DFT results

When the gas-phase reaction CH3C(CH2)OH → CH3CCH + H2O is calculated with r2SCAN+rVV10//PBE0-D3(BJ) (remark: not checked against measurements), the ΔH_rxn at 298 K is 140.2 kJ mol⁻¹.
We ran rev-vdW-DF2//r2SCAN+rVV10 on MeOH adsorbed on bare GaN(10-10) (coverage 1.01 per nm², intact) (remark: not checked against measurements; at best metastable, as a reacted form is lower in r2SCAN+rVV10) and found that its electronic adsorption energy ΔE_ads, exothermic negative is -1.06 eV.
When CH3CH2CHC adsorbed on Co/Si-terminated CoSi2(110) is calculated with rev-vdW-DF2 (remark: this method missed its lab check), the energy of formation from CH4(g) and H2(g) is 3.39 eV.
When Th at the Σ5 (210)[001] symmetric tilt grain boundary in fcc Ir (substituting on the most compressed Ir site, one solute atom per 0.83 nm²) is calculated with r²SCAN (remark: this method missed its lab check), the E_seg relative to a substitutional site in bulk Ir (negative if bound) is -0.08 eV.